DFT results

At the transition-state theory on r2SCAN+rVV10 level, the reaction Ru(tmm)(CO)3 → Ru(CO)3* + tmm* (Ru(tmm)(CO)3 = tricarbonyl(trimethylenemethane)ruthenium) at a full inhibitor layer of 1-octanethiol (bound by OctSH → C8H17S* + ½ H2; 6.1 per nm²) on bare Cu(111) (1.48 nm² cell, gas at 10 Pa) (remark: not checked against measurements; from a constrained structure, not a true saddle; the final products' energy is unknown; the inhibitors move aside, over an unknown barrier; with estimated vibrations) shows a log10(r_net / s⁻¹) per site at 150 °C, competing reactions neglected of -99.8, a log10(r_net / s⁻¹) per site at 250 °C, competing reactions neglected of -80.8 and a log10(r_net / s⁻¹) per site at 350 °C, competing reactions neglected of -67.9.